## In3PSb2 (I-4m2, tetragonal), (001) in-plane biaxial strain of +0.5%
PET-MAD-S 1.6 (machine-learned potential) results
energy difference ΔE with respect to the unstrained lattice: 0.316 meV atom⁻¹
direction-averaged in-plane stress σip (positive for tension): 0.319 GPa

## B2HfO5 (P21/c), +6.75% shear strain between [001] and [010]
SevenNet-0 (machine-learned potential) results
energy difference ΔE with respect to the unstrained lattice: 16.39 meV atom⁻¹
shear stress τ: 8.972 GPa

## SSeW, freestanding sheet, in-plane εxx = εyy = -2.4%
PET-OMAD-S (machine-learned potential) results
energy difference ΔE with respect to the unstrained lattice: 18.87 meV atom⁻¹
mean in-plane 2D stress (positive = tensile): -4.483 N/m

## Ba2SbI (P4/mmm), +1.6% biaxial strain in the (001) plane
PET-OMAD-S (machine-learned potential) results
energy difference ΔE with respect to the unstrained lattice: 4.298 meV atom⁻¹
direction-averaged in-plane stress σip (positive for tension): 0.980 GPa

## GaInO3 (R3c, rhombohedral), (0001) in-plane biaxial strain of -1.5%
PBEsol results
energy difference ΔE with respect to the unstrained lattice: 6.472 meV atom⁻¹
direction-averaged in-plane stress σip (positive for tension): -6.077 GPa

## wurtzite AlN, biaxially strained by +3% in the (0001) plane, cell otherwise fixed
MEAM (force field) results
energy difference ΔE with respect to the unstrained lattice: 28.36 meV atom⁻¹
direction-averaged in-plane stress σip (positive for tension): 13.44 GPa

## BaCaO4V (I4mm, tetragonal), (100) in-plane biaxial strain of +3%
PBEsol results
remark: doubtful
energy difference ΔE with respect to the unstrained lattice: 13.02 meV atom⁻¹

## AsClTa, freestanding sheet, +3.2% uniaxial strain along the shortest lattice vector, other dimensions fixed
PBE results
remark: doubtful
energy difference ΔE with respect to the unstrained lattice: 2.006 meV atom⁻¹

## ordered Cs0.5K0.5HF2 (I422, tetragonal), (001) in-plane biaxial strain of +1.6%
PBEsol results
energy difference ΔE with respect to the unstrained lattice: 0.660 meV atom⁻¹
direction-averaged in-plane stress σip (positive for tension): 0.752 GPa

## O6SnSr2Ti (I4/m, tetragonal), (100) in-plane biaxial strain of -1.5%
PBEsol results
energy difference ΔE with respect to the unstrained lattice: 6.407 meV atom⁻¹
direction-averaged in-plane stress σip (positive for tension): -5.339 GPa

## Ga2Zr3 (P4/mbm, tetragonal), (001) in-plane biaxial strain of -1.5%
PBEsol results
remark: doubtful
energy difference ΔE with respect to the unstrained lattice: 5.574 meV atom⁻¹

## ordered Ba0.5Sr0.5TiO3 (P4/mmm, tetragonal), -1.5% uniaxial strain parallel to [001]
PBE results
energy difference ΔE with respect to the unstrained lattice: 2.397 meV atom⁻¹
applied uniaxial stress (σ > 0 for tension): -3.929 GPa